DFT results

rev-vdW-DF2 run on N2H4 on the mixed nitrogen/titanium-terminated TiN (100) surface finished: shortest bond from adsorbate N to surface Ti = 2.42 Å, N-H bond length within the adsorbate = 1.03 Å, N-N bond length within the adsorbate = 1.45 Å